Computed values

Hg₄AgPd₄ (#139) by MACE-MPA-0 (machine-learned potential) (remark: doubtful: the cell and its end members may not have kept one structure) -> ΔE_mix vs. I4/mmm Hg₄Ag₅ and I4/mmm Hg₄Pd₅ -5.022 meV per atom